Calculated properties

With r2SCANh, we obtain for Li2 Mn1 N2 (No. 164) (remark: the magnetic order is undecided) a largest atomic moment of 2.70 μB, a magnetisation of 0.00 T and a lead of parallel spins over the best other order of 0.0 meV per magnetic atom.
With r2SCAN, we obtain for Fe8 Mn3 Si5 (No. 221) a largest atomic moment of 2.88 μB, a magnetisation of 0.00 T, a size of the spin polarisation at Fermi level of 0.00 % and a lead of parallel spins over the best other order of -29 meV per magnetic atom.
Calculations on Cs1 Gd1 Te3 Zn1 (No. 63) with r2SCAN+rVV10 yield a largest atomic moment of 7.01 μB, a magnetisation of 0.00 T and a lead of parallel spins over the best other order of -1 meV per magnetic atom.
Calculations on Cu₁₂As₄S₁₃ tennantite with r2SCAN (remark: the magnetic order is undecided) yield a largest atomic moment of 0.14 μB, a magnetisation of 0.04 T, a size of the spin polarisation at Fermi level of 55 % and a lead of parallel spins over the best other order of 4 meV per magnetic atom.